Simulation summary

With DD-r2SCANH with spin-orbit coupling, we obtain for Zn2BeWN4 [I-4] a calculated band gap E_g of 3.8 eV.
With r²SCAN, we obtain for orthorhombic NaCrSnO4 [Pmc2_1, #26] a V/N of 11 Å^3/atom.
Calculations on trigonal KSm2AsS2 [P-3m1, #164] with r2SCAN+rVV10 yield a heat of formation of -2.0 eV per atom.
With r²SCAN, we obtain for triclinic Hf7AsO16 [P1, #1] a heat of formation of -3.4 eV per atom.
Calculations on triclinic Rb4La4Ta6ReSbO28 [P1, #1] with r2SCAN with spin-orbit coupling yield a conduction-band-edge spin splitting calculated with r²SCAN of 8 meV, a CBM k-linear spin-splitting strength (r2SCAN+SOC) of 0.12 eV Å, a relative weight of the Rashba component in the r2SCAN conduction-band-edge spin texture of 50 %, a fraction of the CBM spin texture along a single axis (r2SCAN) of 100 %, an overall proportion of CBM spin polarization along one axis from r2SCAN of 68 % and a valence-band-edge valley splitting calculated with r²SCAN of 0.000 meV.
Calculations on BiMg16As7N24 [Pm] with r2SCANh yield a magnetic moment of 0.0 μ_B/atom.
With r²SCAN, we obtain for Ta2NbRu [Fm-3m] a heat of formation of -0.3 eV per atom.
Calculations on rhombohedral Co2IrPt2 [R-3m, #166] with r²SCAN yield a G of 112 GPa and a Young modulus of 293 GPa.